Computed values

We ran HSE06 with spin–orbit coupling on copper gallium telluride in P3m1, #156 and found that its thermopower S (undoped, T = 300 K) is -24 uV/K, its thermopower S (undoped, T = 600 K) is -31 uV/K and its thermopower S (undoped, T = 900 K) is -55 uV/K.
We ran r2SCAN with spin–orbit coupling on naldrettite (Pd2Sb) (remark: The undoped crystal's own electrons and holes change the coefficient by 10 μV/K or more up to 10²¹ per cm³ at 300 K, up to 10²¹ at 600 K and up to 10²¹ at 900 K, and the second set's often at heavier doping and lower temperature too. Those values, of which some even have their sign reversed, hang on the overlap, and on giving electrons and holes the same relaxation time. HSE06 gives these bands no gap) and found that its intrinsic Seebeck coefficient along the c axis at 300 K is -8 uV/K, its intrinsic Seebeck coefficient along the c axis at 600 K is -7 uV/K and its intrinsic Seebeck coefficient along the c axis at 900 K is -1 uV/K.
We ran r2SCAN with spin–orbit coupling on In4Se3S in P63mc, #186 (remark: The undoped crystal's own electrons and holes change the coefficient by 10 μV/K or more up to 10¹⁸ per cm³ at 900 K, and the second set's often at heavier doping and lower temperature too. Those values hang on the gap, and on giving electrons and holes the same relaxation time. r2SCAN usually makes a gap too narrow. HSE06 gives these bands a gap of 1.25 eV) and found that its thermoelectric power of the undoped crystal parallel to the a axis at 600 K is -675 uV/K and its thermoelectric power of the undoped crystal parallel to the a axis at 900 K is -459 uV/K.
When Re2SbO6 in C2/c, #15 is calculated with r2SCAN with spin–orbit coupling (remark: The undoped crystal's own electrons and holes change the coefficient by 10 μV/K or more up to 10²¹ per cm³ at 300 K, up to 10²¹ at 600 K and up to 10²¹ at 900 K, and the second set's often at heavier doping and lower temperature too. Those values, of which some even have their sign reversed, hang on the overlap, and on giving electrons and holes the same relaxation time. r2SCAN can close a real gap. HSE06 gives these bands no gap), the S (undoped, highest-σ direction, 300 K) is -5 uV/K and the S (undoped, highest-σ direction, 900 K) is -3 uV/K.
When ScRhSi2 in Pnma, #62 is calculated with r2SCAN with spin–orbit coupling (remark: The undoped crystal's own electrons and holes change the coefficient by 10 μV/K or more up to 10²¹ per cm³ at 300 K, up to 10²¹ at 600 K and up to 10²¹ at 900 K, and the second set's often at heavier doping and lower temperature too. Those values hang on the overlap, and on giving electrons and holes the same relaxation time. HSE06 gives these bands no gap), the thermoelectric power of the undoped crystal parallel to the a axis at 300 K is -3 uV/K, the thermoelectric power of the undoped crystal parallel to the a axis at 600 K is -2 uV/K and the thermoelectric power of the undoped crystal parallel to the a axis at 900 K is 2 uV/K.
When BiInS2 in C2/c is calculated with r2SCAN with spin–orbit coupling (remark: The undoped crystal's own electrons and holes change the coefficient by 10 μV/K or more up to 10²¹ per cm³ at 300 K, up to 10²¹ at 600 K and up to 10²¹ at 900 K, and the second set's often at heavier doping and lower temperature too. Those values, of which some even have their sign reversed, hang on the overlap, and on giving electrons and holes the same relaxation time. r2SCAN can close a real gap. HSE06 gives these bands no gap), the S (undoped, highest-σ direction, 900 K) is -4 uV/K.
We ran r2SCAN with spin–orbit coupling on Pt2Ge3 in Pnma (remark: The undoped crystal's own electrons and holes change the coefficient by 10 μV/K or more up to 10²¹ per cm³ at 300 K, up to 10²¹ at 600 K and up to 10²¹ at 900 K, and the second set's often at heavier doping and lower temperature too. Those values, of which some even have their sign reversed, hang on the overlap, and on giving electrons and holes the same relaxation time) and found that its intrinsic Seebeck coefficient along the c axis at 300 K is -2 uV/K, its intrinsic Seebeck coefficient along the c axis at 600 K is -3 uV/K and its intrinsic Seebeck coefficient along the c axis at 900 K is -1 uV/K.
When Ca2GaGeP in P21/m, #11 is calculated with r2SCAN with spin–orbit coupling (remark: The undoped crystal's own electrons and holes change the coefficient by 10 μV/K or more up to 10¹⁹ per cm³ at 300 K, up to 10¹⁹ at 600 K and up to 10²⁰ at 900 K, and the second set's often at heavier doping and lower temperature too. Those values hang on the gap, and on giving electrons and holes the same relaxation time. r2SCAN usually makes a gap too narrow. HSE06 gives these bands a gap of 0.34 eV), the intrinsic S at T = 300 K along the principal axis with the smallest σ is -10 uV/K.
When BaSr2Sb2 in P-3m1, #164 is calculated with r2SCAN with spin–orbit coupling (remark: The undoped crystal's own electrons and holes change the coefficient by 10 μV/K or more up to 10¹⁸ per cm³ at 900 K, and the second set's often at heavier doping and lower temperature too. Those values hang on the gap, and on giving electrons and holes the same relaxation time. r2SCAN usually makes a gap too narrow. HSE06 gives these bands a gap of 1.58 eV), the thermoelectric power of the undoped crystal parallel to the a axis at 600 K is -640 uV/K and the intrinsic Seebeck coefficient along the c axis at 600 K is -83 uV/K.
When Sr5Ge2N6 in C2/c is calculated with r2SCAN with spin–orbit coupling, the thermopower S (undoped, T = 900 K) is -894 uV/K.
We ran HSE06 with spin–orbit coupling on Zr3Pt4Sb4 in I-42m and found that its thermopower S (undoped, T = 600 K) is 51 uV/K.
We ran r2SCAN with spin–orbit coupling on BaCaMgTe3 in Cmcm, #63 and found that its intrinsic Seebeck coefficient along the c axis at 900 K is 23 uV/K.
We ran r2SCAN with spin–orbit coupling on C11H9CuIN3O in P-1, #2 (remark: The undoped crystal's own electrons and holes change the coefficient by 10 μV/K or more up to 10¹⁹ per cm³ at 900 K, and the second set's often at heavier doping and lower temperature too. Those values, of which some even have their sign reversed, hang on the gap, and on giving electrons and holes the same relaxation time. r2SCAN usually makes a gap too narrow. HSE06 gives these bands a gap of 2.62 eV; The holes are so heavy that they may hop rather than move in bands, which the calculation assumes) and found that its S (undoped, highest-σ direction, 600 K) is -1167 uV/K, its 600 K undoped thermopower along the axis of second-highest σ is -1149 uV/K and its intrinsic S at T = 600 K along the principal axis with the smallest σ is -1005 uV/K.
When La2GaN3 in C2/c, #15 is calculated with r2SCAN with spin–orbit coupling, the thermopower S (undoped, T = 900 K) is -311 uV/K.
We ran r2SCAN with spin–orbit coupling on In4Sb2S9 in P-3c1, #165 (remark: The undoped crystal's own electrons and holes change the coefficient by 10 μV/K or more up to 10¹⁸ per cm³ at 900 K, and the second set's often at heavier doping and lower temperature too. Those values hang on the gap, and on giving electrons and holes the same relaxation time. r2SCAN usually makes a gap too narrow. HSE06 gives these bands a gap of 1.43 eV) and found that its thermopower S (undoped, T = 600 K) is -297 uV/K and its thermopower S (undoped, T = 900 K) is -248 uV/K.
We ran HSE06 with spin–orbit coupling on Cu2GeO3 in Cc and found that its S (undoped, highest-σ direction, 900 K) is -712 uV/K, its 900 K undoped thermopower along the axis of second-highest σ is -900 uV/K and its intrinsic S at T = 900 K along the principal axis with the smallest σ is -572 uV/K.